First-principles data

We ran r²SCAN+rVV10 on AlGaAsP (space group R3m) and found that its energy of formation is -0.57 eV/atom.
We ran PBEsol on the (31-1) surface of Ti4Zn2O (space group C2/m) and found that its surface energy is 1.85 J/m2.
We ran PBEsol on the (0001) surface plane of Al15Ca2Ba2 (space group R-3m) and found that its work function is 3.13 eV.
We ran r²SCAN (on a learned potential's structures, which DFT didn't relax again where its forces were small, with any size correction from that potential's own relaxations) on Nb4SrBaN8 (space group P-31m) and found that its migration barrier for interstitial Cu along the easiest path is 0.78 eV.